Within r2SCAN, a neutral In-on-Cu antisite in CuIn2 (space group I41/acd) (24-atom cell) is found to have an average outward displacement of the defect's nearest neighbors of 0.149 Å and a greatest distance moved by any host atom of 0.205 Å. A neutral zinc antisite on the magnesium site (site 2 of 2) in tetragonal MgO2Zn (space group P-42_1m, tetragonal) (32-atom supercell) was studied in HSE06, where its average outward displacement of the defect's nearest neighbors equals 0.016 Å and its greatest distance moved by any host atom equals 0.017 Å.